First-principles data

compound  system  functional  remark  surface-modification-induced change in vacuum level relative to the electrostatic potential at the slab center [eV]
hydroxylated bixbyite Y2O3(111), with 3.1 bridging OH per nm², after replacing 2.1 OH per nm² by Br  1.94 nm² cell  RPBE//r2SCAN+rVV10  -  1.38
O adsorbed at 4.4 per nm² on H-terminated Ge(110) (one H on each top Ge)  1.36 nm² surface cell  HSE06//r2SCAN+rVV10  r2SCAN+rVV10 missed its lab check on level shifts  0.85